Computed values

single cobalt adatom on Ru(0001) whose surface layer is a quarter Mo by r²SCAN+rVV10 (remark: the added element's arrangement is assumed) → distance to the nearest Ru atom (at its lowest site) 2.42 Å, height above the clean surface's outermost atom (at its lowest site) 1.82 Å, Bader charge (at its lowest site) 0.20 e, magnitude of its Hirshfeld spin moment (at its lowest site) 2.29 μB